Calculated properties

r²SCAN+rVV10 run on Si(111), with one OH on each top Si atom, reaction O-H* + Ti(NMe2)4 → O-Ti(NMe2)3* + HNMe2 (first ligand exchange), in-plane supercell area of 1.15 nm² (remark: not checked against measurements) finished: reactant adsorption energy (negative if bound) = -0.84 eV, reaction energy with reactants and products at infinite separation = -1.37 eV, reaction energy at the best site found, after byproduct desorption and relative to the separated reactants = -1.46 eV, pre-desorption reaction energy E_rxn (vs. separated reactants) = -1.94 eV, desorption energy of the gas-phase product = 0.57 eV
HSE06-D3(BJ)//r²SCAN+rVV10 with a ωB97M-V cluster correction run on Ge(100)-2×1 with each dimer capped by one OH and one H and all OH aligned along one side of the row, etch step (*Ge)2(*GeH)Ge(OH) + HCl(g) → (*Ge)(*GeH)GeCl(OH) + *GeH (HCl breaking the Ge-Ge back bond), at the Ge whose 2.45 Å bond ruptures, initially bound to O at 1.80 Å and to Ge at 2.44, 2.45 and 2.52 Å, lateral cell area 1.28 nm² (remark: not checked against measurements; a proton is already shared or passed in the adsorbed state) finished: reactant adsorption energy (negative if bound) = -0.68 eV